| compound | symmetry | system | method | remark | result |
|---|---|---|---|---|---|
| dimolybdenum nitride | I4_1/amd, No. 141 | Ge_N | PBEsol on r2SCAN geometries | not checked against measurements; the host's order may not be its lowest; the perfect host can distort, which makes this less sure | solution energy of Ge relative to bulk Ge and N2 4.92 eV |
| hydrogen diffusion in bulk face-centered cubic iridium | - | - | r2SCAN | this method missed its lab check | activation enthalpy of diffusion, including any defect formation enthalpy 0.30 eV |